gas-phase reaction Cu(hfac) → Cu + hfac, hfac: hexafluoroacetylacetonato / ωB97M-V//PBE0-D3(BJ) (remark: not checked against measurements) / bond dissociation enthalpy at 298 K 368.4 kJ/mol / Gibbs energy of reaction at 298 K and 1 bar 323 kJ/mol / Gibbs energy of reaction at 500 K and 1 bar 292 kJ/mol / Gibbs energy of reaction at 700 K and 1 bar 261 kJ/mol